{"formula": "Sn₂Sb₂Te₅", "sg": "Cm, no. 8", "case": "(010) facet, film thickness 12.4 Å", "xc": "HSEsol", "calculated minimum vertical band gap [eV]": 0.920}